Computed values

## Co2NiGe2 [Pmma]
DFT-r2SCAN results
bulk modulus B: 191 GPa